Calculated properties

HSE run on Ti3InN2 (space group P6_3/mmc), neutral titanium antisite on the indium site (Ti_In), 48-atom supercell finished: DOS within ~0.4 eV of EF = 0.415 states/eV per atom
r²SCAN run on TaPt2Se6 (space group P-3m1), niobium on the tantalum site (Nb_Ta), 1/4 substitution finished: DOS within ~0.4 eV of EF = 0.244 states/eV per atom
vdW-DF2 run on Mg6TlIn3Ga6 (space group C2) finished: computed band gap = 0.0 eV
GGA-PBEsol run on AgAu5In4Sb4 (space group P-1) finished: atomic volume = 23 Å^3/atom
MACE-MPA-0 (machine-learned potential) run on MnCo4Al5 (space group P4/mmm) finished: atomic volume = 12 Å^3/atom
r²SCAN run on Hf3Ge2 (space group P4/mbm), palladium on the germanium site (Pd_Ge), 1/12 substitution finished: DOS within ~0.4 eV of EF = 0.656 states/eV per atom
r²SCAN run on tetragonal PbTiO3 (space group P4mm), Cr substituting for Ti, 1 in 8 (remark: doubtful) finished: maximum local spin moment = 1.716 μ_B
r2SCAN+D3(BJ)-ATM run on (1 0 0)-oriented SrGaAlSe4 surface (space group P4/nbm), 7.7 Å thick film finished: ionization potential = 6.4 eV